First-principles data

| crystal | space group | case | functional | DOS near E_F (about ±0.4 eV) [states/eV per atom] |
|---|---|---|---|---|
| Ti₂Te₃ | R3̄, rhombohedral | neutral tellurium on the titanium site (TeTi) (7-fold site), 30-atom cell | HSE06 hybrid DFT | 0.544 |